Computed values

1. PtRhCa4 in C2/c: r2SCAN Drude plasma frequency 2.74 eV, root-mean-square Fermi velocity 4.13 ×10⁵ m/s, product of electrical resistivity ρ and carrier mean free path λ 28.6 ×10⁻¹⁶ Ω m², lowest Drude plasma frequency 2.25 eV, maximum plasma energy ħω_p 3.34 eV, ρλ along the most favorable axis 20.4 ×10⁻¹⁶ Ω m²